r2SCAN predicts that NiSn4 (P3121) has a bulk modulus of 67 GPa.